Computed values

Calculations on Ta6C5 (C2/m) (using the W6C5 cell parameters) with r2SCAN yield a mean distance to the nearest neighbour of 2.122 Å and a mean distance from the Ta site to its 5 nearest neighbours of 2.152 Å.
With PBEsol, we obtain for a 2D form of MoTe2 (biaxial in-plane strain ε = +1%) a mean distance to the nearest neighbour of 2.707 Å, a height between the outermost atoms of 3.579 Å, a shortest distance from Te to its first shell of neighbours of 2.707 Å and a longest distance from Te to its first shell of neighbours of 2.707 Å.
With PBE, we obtain for ScSe (Fm-3m) (using the YSe cell parameters) a mean distance to the nearest neighbour of 2.885 Å and a mean distance from the Sc site to its 6 nearest neighbours of 2.885 Å.
With PBEsol, we obtain for MoWO6 (P4/n) (+2.4% (001) biaxial strain, out-of-plane dimension fixed) a mean distance to the nearest neighbour of 1.809 Å, a shortest distance from O to its first shell of neighbours of 1.713 Å and a longest distance from O to its first shell of neighbours of 1.905 Å.
Calculations on ZnLi3 (Fm-3m) (using the Li3Au cell parameters) with PBEsol (remark: doubtful) yield a mean distance to the nearest neighbour of 2.689 Å and a mean distance from the Zn site to its 8 nearest neighbours of 2.689 Å.
Calculations on Sn4S2SeTe (Pmm2) (on the lattice of Pb4S2SeTe) with rev-vdW-DF2 yield a mean distance to the nearest neighbour of 2.708 Å and a mean distance from the Sn site to its first shell of neighbours of 2.972 Å.
Calculations on TiHfO4 (P-4m2) (using the HfZrO4 cell parameters) with PBE yield a mean distance to the nearest neighbour of 2.014 Å and a mean distance from the Ti site to its 4 nearest neighbours of 1.993 Å.
With LDA, we obtain for a sheet of MoS2 a mean distance to the nearest neighbour of 2.381 Å, a height between the outermost atoms of 3.111 Å, a lattice constant a of 3.123 Å and a mean distance from the Mo site to its 6 nearest neighbours of 2.381 Å.